Calculated properties

a-HfO2 with a surface OH coverage of 6.7 per nm², reaction O-H* + HfCpCl3 → O-HfCl3* + CpH (HfCpCl3 = trichloro(cyclopentadienyl)hafnium) at a full inhibitor layer of acetic acid (bound by AcOH + OH* → C2H3O2* + H2O; 6.7 per nm²), less one molecule per cell,, 1.19 nm² surface unit cell, gas-phase pressure of 10 Pa | transition-state theory on optB88-vdW//r2SCAN+rVV10 (remark: not checked against measurements; a lower path may exist; a surface atom is drawn up, over an unknown barrier; an unconfirmed saddle; one patch of a glass that a learned potential made; the top may be a constrained point on the way into the layer; with estimated vibrations) | log₁₀ of the net reaction rate per surface site (s⁻¹) at 150 °C, side reactions ignored -7.6 | log₁₀ of the net reaction rate per surface site (s⁻¹) at 250 °C, side reactions ignored -6.1 | log₁₀ of the net reaction rate per surface site (s⁻¹) at 350 °C, side reactions ignored -5.4